the fourth transition state in the aqueous cleavage of the Si-O bond of SiF3-OSiH3 (a cluster model of SiO2) by OH⁻ with N(CH3)4⁺, 3 further explicit waters, etchant at 1 mol/L, its parts already together, associative path; at this point: Si-O breaks
functional: ωB97M-V/SMD//B3LYP-D4
Wiberg bond order between the central Si and the leaving O: 0.16
intrinsic atomic orbital (IAO) charge on the Si center: 1.96 e
charge of the departing O atom in the intrinsic atomic orbital basis: -0.87 e

oxidation of the Si–Sn bond in the SiGeSn cluster model SiF3-SnH3 by HO2⁻ in water, with 3 extra water molecules treated explicitly, 1 mol L⁻¹ etchant, oxidation via a multistep mechanism
functional: PBE0-D3(BJ)/SMD//B3LYP-D4
remark: this method missed its lab check; in ωB97M-V/SMD it lies below a neighboring minimum, so is no barrier from that side
ΔG‡ of TS4 (H transfer) measured from the separated reactants at 25 °C: -49.1 kJ mol⁻¹

β-gallium sesquioxide, interstitial Cu atom (Cu_i), charge state +1, free-carrier scattering neglected, directionally averaged
functional: r2SCAN + T-matrix and Boltzmann transport
remark: this method missed its lab check on dopants that give free carriers; the defect's scattering is probably a little low
lattice thermal conductivity κL (300 K, 1e17 defects/cm³): 18.7 W m⁻¹ K⁻¹
κ_lat(300 K) at a defect concentration of 1×10¹⁸ cm⁻³: 18.7 W m⁻¹ K⁻¹
κ_lat(300 K) at a defect concentration of 1×10¹⁹ cm⁻³: 18.3 W m⁻¹ K⁻¹
lattice thermal conductivity at room temperature for a defect concentration of 1 × 10²⁰ cm⁻³: 15.5 W m⁻¹ K⁻¹
lattice thermal conductivity at room temperature for a defect concentration of 1 × 10²¹ cm⁻³: 8.79 W m⁻¹ K⁻¹

gaseous C2F6, name: hexafluoroethane
functional: PBE0-D3(BJ)//ωB97X-D3(BJ)
remark: not checked against measurements; the ion is at best metastable
adiabatic electron affinity (anion strongly elongated): -0.90 eV
vertical detachment energy of the anion (strongly elongated geometry): 2.77 eV

surface step W(OH)F4* + H* ⟶ WF4* + H2O* on tetragonal WSi2(112) terminated by Si
functional: optB88-vdW//rev-vdW-DF2
remark: this method puts whole depositions too far uphill
reaction energy E_rxn, non-interacting separate adsorbates: 1.39 eV

the reaction Zr(N(CH3)2)4* → Zr(N(CH3)2)3* + N(CH3)2* on Si-terminated ZrSi2(021) (axes c < a < b)
functional: RPBE//rev-vdW-DF2
remark: this method puts whole depositions too far uphill
reaction energy E_rxn, non-interacting separate adsorbates: -0.95 eV

bare Si(001)-2×1 surface with one C atom occupying the closest equivalent top-layer position that has no bond to the site, reaction Si2H6(g) → Si2H5* + H* (dissociative adsorption) at the two atoms of one dimer (bare Si and bare Si), 2.36 nm² surface cell
functional: r2SCAN+rVV10
Si-Si internuclear distance across the new bond in the optimized product structure: 2.34 Å
product-state bond length of the newly formed H–Si bond: 1.49 Å

nickel monosilicide (NiSi) (space group Pnma, no. 62), Sb at the Si position (Sb_Si)
functional: RPBE + defect scattering theory
remark: not checked against measurements
direction-averaged residual resistivity per atomic percent in the dilute limit: 2.38 μΩ cm per at.%

interstitial F in amorphous In-Ga-Zn-O with an In:Ga:Zn atomic ratio of 3:2:1, q = -1, fluoride, d(F–Ga) = 2.04 Å, d(F–In) = 2.21 Å
functional: r2SCAN
remark: a learned potential made the glass
largest harmonic vibrational wavenumber with only the defect atoms free to move: 355 1/cm
Bader charge on that F atom: -0.80 e

surface reaction cyclo[CH2CH2CH2CH2CH2CH2CH2CH2](ads) → cyclo[CH2CH2CH2CH2CH2CH2CH2CH](ads) + H(ads) on Cu(111)
functional: harmonic transition-state theory on optB88-vdW//rev-vdW-DF2
remark: the same calculation in rev-vdW-DF2 missed its lab check on barriers
lg(k_fwd/s⁻¹) at 200 °C: -2.7
lg(k_fwd/s⁻¹) at 300 °C: 0.0
lg(k_fwd/s⁻¹) at 400 °C: 1.9
base-10 logarithm of the per-site reverse rate constant in s⁻¹ at 300 °C and unit coverages: 9.6
log10 of the reaction probability per gas-surface collision at 300 °C: -9.6

CH3C(CH2)NC(CH3)NC(CH2)CH2 adsorbed on Ni-terminated δ-Ni2Si(100) (axes b < a < c)
functional: rev-vdW-DF2
remark: this method missed its lab check
formation energy relative to CH4(g), NH3(g) and H2(g): 6.82 eV

amorphous Al2O3 with 7.2 OH per 100 Å² of surface, reaction [C6H6N]* + Mo(C6H6)2 → [C6H6N]Mo(C6H6)* + C6H6 at a full inhibitor layer of aniline (bound by aniline + OH* → C6H6N* + H2O; 4.5 per nm²), less one molecule per cell,, 1.11 nm² supercell
functional: optB88-vdW//r2SCAN+rVV10
remark: not checked against measurements; a structure isn't fully relaxed; one patch of a glass that a learned potential made; the slab has a lower form
ΔE, separated reactants → separated products: 0.98 eV

amorphous-phase InGaZnO4, In atom (neighbours O at 2.06, 2.10, 2.18, 2.21 and 2.24 Å; nearest metal Ga at 3.13 Å; 5.1 Å from the defect) at an O vacancy holding two H (charge +1; as one H on metal and a hydroxyl; the missing O was bonded to 1 In and 2 Ga; nearest metals Ga at 2.0 Å, Ga at 2.2 Å, In at 2.3 Å, Zn at 2.9 Å and Zn at 3.0 Å)
functional: HSE06 on r2SCAN geometries
remark: a learned potential made the glass; it may ionize in a larger cell; this form is never the stable one in HSE06
s-orbital spin population in the atom's PAW sphere: 0.010 electrons
p-orbital spin population in the atom's PAW sphere: 0.003 electrons
net spin of d character in the atom's projector augmented-wave sphere: 0.001 electrons

bare Ru(0001) slab, reaction HfCp(NMe2)3 → C11H22HfN3* + H* (by C-H scission; HfCp(NMe2)3 = (cyclopentadienyl)tris(dimethylamido)hafnium) at a full inhibitor layer of butanethiol (bound by BuSH → C4H9S* + ½ H2; 5.7 per nm²), less one molecule per cell,, 1.57 nm² supercell
functional: optB88-vdW//r2SCAN+rVV10
remark: not checked against measurements; a product has no bond to the surface, and might desorb
reaction energy with the products still adsorbed, referenced to the separated reactants: 0.29 eV

the reaction SiH2OCH(CH2N(CH3)2)(CH3)* → dmap* + SiH2* on Ni(111), dmap: 1-dimethylamino-2-propoxide
functional: harmonic transition-state theory on rev-vdW-DF2
remark: this method missed its lab check on barriers
lg(k_fwd/s⁻¹) at 200 °C: 3.8
lg(k_fwd/s⁻¹) at 300 °C: 5.4
lg(k_fwd/s⁻¹) at 400 °C: 6.6
base-10 logarithm of the per-site reverse rate constant in s⁻¹ at 300 °C and unit coverages: 6.6

AlCl overlayer on Mo(111), surface cell area 1.2 nm²
functional: RPBE//rev-vdW-DF2
remark: not checked against measurements
average adsorption energy per adsorbate at a coverage of 9.2 nm⁻² (negative if bound): -2.52 eV
average adsorption energy per adsorbate at a coverage of 10.8 nm⁻² (negative if bound): -2.33 eV
average adsorption energy per adsorbate at a coverage of 11.6 nm⁻² (negative if bound): -2.15 eV

thermal AB-cycle ALD of CoAl (A = Co2(CO)8, B = Al(CH3)3) on Al/Co-terminated CoAl(110), doses: 10 Pa for 2 s then 100 Pa for 10 s, with 5 s purges
functional: a mean-field microkinetic model on optB88-vdW//rev-vdW-DF2 (worse than guessing on published processes)
remark: this model missed its lab check; growth from the precursor alone may be false; the model has no sink for the precursor's carbon, so any that stays limits growth; unlimited, CVD-like growth from an endless supply of gas, off the film's composition, with solid C favoured
net number of Al atoms deposited per unit area per cycle at 200 °C: 0.00 atoms/nm²
net number of Co atoms deposited per unit area per cycle at 200 °C: 38 atoms/nm²

isolated P⁰–Co⁰ atom pair, most stable electronic state found, E = 0 for the dissociated atoms
functional: scalar-relativistic MP2
remark: not checked against measurements; far from CCSD(T), as second order isn't enough
interatomic potential at 1.2 Å: 16.80 eV
interatomic potential at 1.3 Å: 8.266 eV
interatomic potential at 1.4 Å: 2.776 eV
interatomic potential at 1.5 Å: -0.680 eV
interatomic potential at 1.6 Å: -2.704 eV

the CsCl-type RuSi(110) / 6.7 O atoms per nm² / CsCl-type RuSi(110) junction, listed from the bottom up, close-packed rows parallel
functional: PBEsol + Landauer transport
remark: the same calculation in r2SCAN missed its lab check on sharp joins of pure metals; an idealized interface; a lower structure may exist
AR: 6.02 fΩ m²
average electron reflection coefficient: 73.2 %
area-normalised Landauer conductance, G/A: 0.1216 ×10¹⁵ S/m²

Si(111), with one H on each top Si atom, etch step (*Si)3Si• + Br2(g) → (*Si)3SiBr + Br(g) (the dangling bond taking Br from Br2), 1.15 nm² cell
functional: HSE06-D3(BJ)//r2SCAN+rVV10 with a ωB97M-V cluster correction
remark: not checked against measurements; its electronic state is in doubt; without the halogen atom's spin-orbit coupling
energy of reaction from infinitely separated reactants to surface-bound products prior to desorption: -2.03 eV

gas-phase reaction SnF3 → SnF2 + F
functional: ωB97M-V//PBE0-D3(BJ)
BDE_298: 254.4 kJ mol⁻¹
Gibbs free energy change of the reaction at 298 K and 1 bar: 217 kJ mol⁻¹
Gibbs free energy change of the reaction at 500 K and 1 bar: 191 kJ mol⁻¹
Gibbs free energy change of the reaction at 700 K and 1 bar: 166 kJ mol⁻¹

gas-phase dissociative ionization e⁻ + Ru(allyl)2(CO)2 → Ru(allyl)(CO)2⁺ + allyl + 2 e⁻
functional: PBE0-D3(BJ)//ωB97X-D3(BJ)
remark: not checked against measurements
0 K thermochemical limit for the reaction: 9.59 eV

gas-phase dissociation AlCpCl → AlCl + Cp
functional: B2GP-PLYP-D3(BJ)//ωB97X-D3(BJ)
remark: not checked against measurements
D_0: 1.60 eV

gas-phase reaction HfCl4 + H2O → HfCl3(OH) + HCl
functional: ωB97M-V//PBE0-D3(BJ)
remark: not checked against measurements
enthalpy change of the reaction at 298 K: 9.2 kJ mol⁻¹
Gibbs free energy change of the reaction at 298 K and 1 bar: 4 kJ mol⁻¹
Gibbs free energy change of the reaction at 500 K and 1 bar: -1 kJ mol⁻¹
Gibbs free energy change of the reaction at 700 K and 1 bar: -6 kJ mol⁻¹

amorphous HfO2 with 6.7 OH per 100 Å² of surface, reaction MoO2Cl2 → MoO2Cl* + Cl* at a full inhibitor layer of trimethoxy(propyl)silane (bound by Si(nPr)(OMe)3 + H* → SiC5H13O2* + CH4O; 2.5 per nm²), less one molecule per cell,, 1.19 nm² supercell
functional: ωB97M-V//r2SCAN+rVV10
remark: not checked against measurements; one patch of a glass that a learned potential made
reaction energy with the products still adsorbed, referenced to the separated reactants: -1.55 eV

sinoite (disilicon dinitride oxide), complex formed by an interstitial H atom and C at the N position (H_i–C_N), charge -1, spin 1/2, about C1 symmetry, nucleus: O with 2 Si at 1.60 to 1.64 Å, 2.34 Å from the atom with the most spin
functional: HSE06
remark: this charge is never the stable one
¹⁷O HFC principal value Aii (lowest in magnitude): -33.9 MHz
principal component of A(¹⁷O) with the second-largest magnitude: -34.1 MHz
¹⁷O principal hyperfine coupling constant (largest in magnitude): -57.3 MHz
core-polarization contribution to the ¹⁷O isotropic hyperfine coupling constant: 5.61 MHz

amorphous Si3N4 with 4.3 NH2 and 4.3 NH per nm², reaction C6H5S* + H2O → PhSH + OH* at a full inhibitor layer of benzenethiol (bound by PhSH + NH2* → C6H5S* + NH3; 3.4 per nm²), 1.16 nm² cell
functional: rev-vdW-DF2//r2SCAN+rVV10
remark: r2SCAN+rVV10 missed its lab check on layers' densities and losses; its edge-sharing tetrahedra may be unusually reactive; one patch of a glass that a learned potential made; the slab has a lower form
reaction barrier from the adsorbed state: 1.12 eV
TS energy relative to separated reactants: 0.83 eV
reaction energy with the products still adsorbed, referenced to the separated reactants: -0.66 eV
ΔE, separated reactants → separated products: -0.08 eV
energy of desorption of the volatile product: 0.58 eV

homonuclear pair of neutral gold atoms in isolation, most stable electronic state found, E = 0 for the dissociated atoms
functional: scalar-relativistic CCSD(T)
remark: not checked against measurements
interatomic potential at 1.4 Å: 63.25 eV
interatomic potential at 1.5 Å: 40.32 eV
interatomic potential at 1.6 Å: 25.20 eV
interatomic potential at 1.8 Å: 8.561 eV
interatomic potential at 2 Å: 1.455 eV
interatomic potential at 2.2 Å: -1.310 eV

non-polar orthorhombic HfO2 (space group Pbcn) doped with 6.25 cat.% Y and charge-balanced by oxygen vacancies on 1.56% of oxygen sites, zero stress, one Hf30Y2O63 special quasirandom structure (SQS)
functional: r2SCAN+rVV10
cell volume per cation: 36.42 Å^3

the Al-terminated θ-CuAl2(110) / Si-terminated fluorite NiSi2(111) junction, listed from the bottom up, matched at 4:7 surface cells, strained by up to 2.5%, each crystal's close-packed rows turned from the last one's by 9°
functional: PBEsol
remark: the same calculation in r2SCAN missed its lab check; an idealized interface; a lower structure may exist
adhesion energy of NiSi2 on CuAl2: 1.83 J/m2

hydroxylated α-cristobalite SiO2(101) (single silanols, 4.9 OH/nm²), C atom (in C2H7HfO3; bonded to 3 H and O; one of 2 alike) of the adsorbed product of the step O-Hf(OMe)3* + H2O → O-Hf(OH)(OMe)2* + MeOH (earlier: Hf(OMe)4 monomer binds at O-H and loses OMe as MeOH), 0.61 nm⁻² coverage
functional: r2SCAN ΔSCF on r2SCAN+rVV10 geometries
remark: its lab check passed, but had no case like this; the product may have lower forms
BE(C 1s) relative to E_vac of the surface prior to adsorption (single-line experimental calibration): 291.91 eV

NF3 adsorbed on bare Ge(100), with buckled dimers (p(2×2)), coverage 0.78 per nm², reacted: split into NF2 (on Ge) and F (on Ge), 1 F-N bond opened
functional: RPBE-D3//r2SCAN+rVV10
remark: the same calculation in r2SCAN+rVV10 missed its lab check; other products may be lower
reaction energy for chemisorption from the gas, with reaction at the surface (negative = exothermic): -2.98 eV